First-principles data

Task: estimate the r2SCAN+rVV10 result for half-Heusler LuPtSb (space group F4̄3m, No. 216).
Answer: net magnetization 0.00 μ_B/atom

Task: estimate the r2SCAN linear response, mean field result for La₃PrFe₄O₁₂ (space group Pm, No. 6).
Answer: mean-field T_N from linear-response exchange constants 897 K

Q: What does r2SCAN+U give for PdMoF7 (space group Imma)?
A: The maximum atomic magnetic moment μ_max is 1.34 μ_B, the magnetization is 0.08 T and the magnetic energy difference ΔE = E_other − EFM (lowest-energy other order) is -16 meV per magnetic atom.

Task: estimate the r²SCAN result for NaGeAsO₅ (space group C2/c, No. 15).
Answer: theoretical VBM–CBM gap 2.66 eV